crystal, system, theory, remark, result
bare Cu(111) slab, "reaction Hf(NMe2)4 → Hf(NMe2)3* + NMe2* (Hf(NMe2)4 = tetrakis(dimethylamido)hafnium) at a full inhibitor layer of butylamine (bound by BuNH2 → C4H10N* + ½ H2; 6.1 per nm²), in-plane cell area 1.48 nm²", rev-vdW-DF2//r2SCAN+rVV10, "not checked against measurements; a surface atom is drawn up, over an unknown barrier; from a constrained structure, not a true saddle; its electronic state is in doubt", transition-state energy (relative to the separated reactants) 3.25 eV; activation barrier (from the adsorbed state) 3.66 eV
bare Mo(110) slab, "reaction MoCp2H2 → C10H11Mo* + H* (by C-H scission; MoCp2H2 = bis(cyclopentadienyl)dihydridomolybdenum) at a full inhibitor layer of butanethiol (bound by BuSH → C4H9S* + ½ H2; 5.9 per nm²), in-plane cell area 1.54 nm²", optB88-vdW//r2SCAN+rVV10, "not checked against measurements; a structure isn't fully relaxed; from a constrained structure, not a true saddle; the inhibitors move aside, over an unknown barrier", "transition-state energy (relative to the separated reactants) 5.00 eV; activation barrier (from the adsorbed state) 5.53 eV; shift of the transition-state energy by the inhibitor (inhibited less uninhibited surface, each at its best site) 7.55 eV"
amorphous SiO2 surface with an OH density of 4.1 nm⁻², "reaction O-[C3H9Si]* + HfCp2Cl2 → O-Hf(C5H5)2Cl* + [C3H9Si]Cl (HfCp2Cl2 = dichlorobis(cyclopentadienyl)hafnium) at a full inhibitor layer of (dimethylamino)trimethylsilane (bound by SiMe3(NMe2) + H* → SiC3H9* + C2H7N; 2.8 per nm²), less one molecule per cell,, in-plane cell area 1.45 nm²", r2SCAN+rVV10, not checked against measurements; a higher saddle may lie on the way; one patch of a glass that a learned potential made; the slab has a lower form, transition-state energy (relative to the separated reactants) 2.34 eV; activation barrier (from the adsorbed state) 3.19 eV
amorphous HfO2 surface with an OH density of 6.7 nm⁻², "reaction O-H* + HfCl4 → O-HfCl3* + HCl at a full inhibitor layer of hexanethiol (bound by HexSH + OH* → C6H13S* + H2O; 4.2 per nm²), in-plane cell area 1.19 nm²", rev-vdW-DF2//r2SCAN+rVV10, "not checked against measurements; from a constrained structure, not a true saddle; one patch of a glass that a learned potential made; the true top may be higher", "transition-state energy (relative to the separated reactants) 0.66 eV; activation barrier (from the adsorbed state) 1.05 eV; shift of the transition-state energy by the inhibitor (inhibited less uninhibited surface, each at its best site) 1.97 eV"
β-Si3N4(0001) with 6.0 NH2 and 6.0 NH per nm², "reaction N-H* + Si2Cl6 → N-SiCl3* + SiHCl3 (first ligand exchange; SiCl3 = trichlorosilyl), 1.50 nm² cell", r2SCAN+rVV10, this method missed its lab check on barriers; a higher saddle may lie on the way, transition-state energy (relative to the separated reactants) 0.42 eV; reverse barrier (from the adsorbed products) 2.14 eV
amorphous WO3 with 4.1 × 10¹⁴ OH/cm² (model of W native oxide), "reaction O-[C3H9Si]* + Hf(NMe2)4 → O-Hf(NMe2)3* + [C3H9Si]NMe2 (Hf(NMe2)4 = tetrakis(dimethylamido)hafnium) at a full inhibitor layer of (dimethylamino)trimethylsilane (bound by SiMe3(NMe2) + H* → SiC3H9* + C2H7N; 2.7 per nm²), in-plane cell area 1.46 nm²", rev-vdW-DF2//r2SCAN+rVV10, "not checked against measurements; a lower path may exist; a surface atom is drawn up, over an unknown barrier; an unconfirmed saddle; one patch of a glass that a learned potential made", transition-state energy (relative to the separated reactants) 1.64 eV; activation barrier (from the adsorbed state) 2.21 eV
"hydroxylated monoclinic ZrO2(-111), with 4.5 bridging OH per nm²", "reaction Mo(C6H6)2 → Mo(C6H6)* + C6H6, 1.33 nm² cell", rev-vdW-DF2//r2SCAN+rVV10, "r2SCAN+rVV10 missed its lab check on barriers; a lower path may exist; a structure isn't fully relaxed; from a constrained structure, not a true saddle", transition-state energy (relative to the separated reactants) 1.44 eV
pristine (100) surface of TiN, "reaction [C2H3O2]* + Zr(NMe2)4 → NMe2* + [C2H3O2]Zr(NMe2)3* (Zr(NMe2)4 = tetrakis(dimethylamido)zirconium) at a full inhibitor layer of acetic acid (bound by AcOH → C2H3O2* + ½ H2; 5.6 per nm²), less one molecule per cell,, in-plane cell area 1.78 nm²", optB88-vdW//r2SCAN+rVV10, not checked against measurements; the top may be a constrained point on the way into the layer, transition-state energy (relative to the separated reactants) -0.68 eV
"native oxide of molybdenum, modeled as amorphous MoO3 with 4.1 OH per nm²", "reaction Ru(dmpd)2 → Ru(dmpd)* + dmpd* (Ru(dmpd)2 = bis(2,4-dimethylpentadienyl)ruthenium), in-plane cell area 1.46 nm²", r2SCAN+rVV10, "this method missed its lab check on barriers; from a constrained structure, not a true saddle; one patch of a glass that a learned potential made", transition-state energy (relative to the separated reactants) 0.84 eV
bare W(110), "reaction Mo(PhEt)2 → C16H19Mo* + H* (by C-H scission; Mo(PhEt)2 = bis(ethylbenzene)molybdenum) at a full inhibitor layer of acetylacetone (enol) (bound by Hacac → C5H7O2* + ½ H2; 2.7 per nm²), 1.48 nm² cell", optB88-vdW//r2SCAN+rVV10, not checked against measurements; an unconfirmed saddle, "transition-state energy (relative to the separated reactants) 0.95 eV; activation barrier (from the adsorbed state) 1.89 eV; shift of the transition-state energy by the inhibitor (inhibited less uninhibited surface, each at its best site) 3.84 eV"
amorphous Al2O3 surface with an OH density of 7.2 nm⁻², "reaction O-H* + Si(nPr)Cl3 → O-Si(nPr)Cl2* + HCl (Si(nPr)Cl3 = trichloro(propyl)silane), in-plane cell area 1.11 nm²", r2SCAN+rVV10, this method missed its lab check on barriers; one patch of a glass that a learned potential made; other bonds change too; the slab has a lower form, transition-state energy (relative to the separated reactants) -0.78 eV
bare Ru(0001), "reaction [C4H9S]* + MoO2Cl2 → Cl* + [C4H9S]MoO2Cl* at a full inhibitor layer of butanethiol (bound by BuSH → C4H9S* + ½ H2; 5.7 per nm²), less one molecule per cell,, 1.57 nm² cell", r2SCAN+rVV10, "not checked against measurements; from a constrained structure, not a true saddle; the top may be a constrained point on the way into the layer", transition-state energy (relative to the separated reactants) -0.15 eV
amorphous TiO2 surface with an OH density of 4.1 nm⁻², "reaction [C6H6N]* + TiCl4 → Cl* + [C6H6N]TiCl3 at a full inhibitor layer of aniline (bound by aniline + OH* → C6H6N* + H2O; 2.7 per nm²), less one molecule per cell,, in-plane cell area 1.46 nm²", rev-vdW-DF2//r2SCAN+rVV10, "not checked against measurements; from a constrained structure, not a true saddle; one patch of a glass that a learned potential made; the products lie above the transition state", transition-state energy (relative to the separated reactants) -0.56 eV
Si2N2O glass, "reaction Si-O + HCl → Si-Cl + H-O of one molecule with one Si-O bond, one 1.63 Å bond screened for low saddle-point and product energies, nearest neighbours 3 O plus 1 N for the attacked Si and 2 Si for the leaving O, whose bond angle is 120°", rev-vdW-DF2 on r2SCAN+rVV10 geometries, "barely checked against measurements; a learned potential made the glass; probably about 0.2 eV too low, to judge by coupled cluster on molecules; the attacked bond doesn't fully break", transition-state energy (relative to the free gas and the empty glass) 0.39 eV; activation barrier (from the molecule's lowest state beside the bond) 0.38 eV
"amorphous Si30B8O72 (borosilicate glass, 4 B : 15 Si)", "reaction B-O + HF → B-F + H-O of one molecule with one B-O bond, local environment of one typical 1.36 Å bond: 3 O around the attacked B, 1 B and 1 Si around the departing O, with a 143° bond angle at the latter", PBE0-D3(BJ) on r2SCAN+rVV10 geometries, "barely checked against measurements; the glass is a bond-switching model; probably about 0.2 eV too low, to judge by coupled cluster on molecules", transition-state energy (relative to the free gas and the empty glass) 0.83 eV; activation barrier (from the molecule's lowest state beside the bond) 1.12 eV
native copper oxide modeled as Cu2O(100) with 5.6 bridging OH nm⁻², "reaction Ru(EtCp)(dmpd) → C14H19Ru* + H* (by C-H scission; Ru(EtCp)(dmpd) = (2,4-dimethylpentadienyl)(ethylcyclopentadienyl)ruthenium), in-plane cell area 1.43 nm²", r2SCAN+rVV10, this method missed its lab check on barriers, transition-state energy (relative to the separated reactants) 0.40 eV